{"formula": "am-Ga₂O₃", "case": "Ga atom (bonded to 4 O; to 5 O without the defect; 2.29 Å from the defect) at an O vacancy holding one H (charge +1; as H on metal; the missing O was bonded to 3 Ga; nearest metals Ga at 1.7 Å, Ga at 1.9 Å, Ga at 2.3 Å, Ga at 3.0 Å and Ga at 3.7 Å)", "xc": "LAK on r2SCAN geometries", "remark": "such values missed their lab check; a learned potential made the glass", "quadrupole coupling C_Q of ⁷¹Ga [MHz]": 11.6}